At the PBEsol level, Li2Ba2BiSb (Imma) shows an excess enthalpy over a mechanical mixture of P4/nmm LiBaBi and P4/nmm LiBaSb of 1.244 meV per atom.